{"compound": "BaSrZr2O6", "space_group": "P4/mmm", "method": "PET-OMAD-S (machine-learned potential)", "arithmetic mean of the Voigt and Reuss shear moduli [GPa]": 89.23, "polycrystalline Young's modulus (Hill) [GPa]": 224.6, "elastic constant C11 [GPa]": 314.3, "elastic constant C12 [GPa]": 75.98, "elastic constant C13 [GPa]": 74.91, "elastic constant C33 [GPa]": 314.2}
{"compound": "YSnGe", "space_group": "Cmcm, #63", "system": "using the YAlGe cell parameters", "method": "DFT (LDA)", "DOS near E_F (about ±0.2 eV) [states/eV per atom]": 0.384}